Calculations on Se substituting for O (next to 4 La) in La6NbO12 (R-3) (8.33% Se) with r2SCAN yield an electronic DOS in a window of about ±0.4 eV centered on the Fermi energy of 0.206 states/eV per atom.

With HISS, we obtain for the (11-20) surface of ZnAlAsS (R3m) (7.8 Å film) an electron affinity (EA) of 3.40 eV.

With PBEsol, we obtain for a (0001)-oriented surface of nickel (No. 166) (12.0 Å film) an average nearest-neighbor distance of 2.433 Å, a distance between the top and bottom atomic planes of the slab of 9.962 Å and a minimum distance between any two atoms of 2.426 Å.

With PET-MAD-S 1.6 (machine-learned potential), we obtain for silver-site lithium in CaAg₂In₅ (No. 71) (1 in 6) a substitutional energy of -0.23 eV.

Calculations on Rh3Co3Ru2 (P2/m) with r2SCAN yield an electronic DOS in a window of about ±0.4 eV centered on the Fermi energy of 1.225 states/eV per atom, a spin polarisation in the vicinity of the Fermi level of -13.28 %, a largest on-site spin moment of 2.088 μB and a Rh₃Co₅–Rh₃Ru₅ mixing energy (P2/m endmembers as reference) of 106.9 meV atom⁻¹.

Calculations on a (0001)-oriented surface of Mg₄Zn₃ (No. 176) (11.5 Å film) with optB88-vdW yield an electronic DOS in a window of about ±0.2 eV centered on the Fermi energy of 0.413 states/eV per atom.

Calculations on indium-site silver in Rh₃In₃Ga (No. 166) (8.33% Ag) with r2SCAN yield a lattice parameter a of 8.738 Å, a lattice parameter c of 5.544 Å, an average nearest-neighbor distance at the 6-coordinate dopant site of 2.776 Å and a ΔV_atom/V_atom of -0.412 %.

Calculations on tellurium-site chlorine (next to 6 Pb) in Pb₂SnSTe₂ (No. 156) (1 in 8) with r2SCAN (remark: doubtful) yield a total spin magnetic moment of the cell of 0.000 μB and a largest on-site spin moment of 0.000 μB.